Calculated properties

tetragonal K2AuInI6 (#123) was studied in PET-OMat-S (machine-learned potential), where its bulk modulus K equals 20 GPa.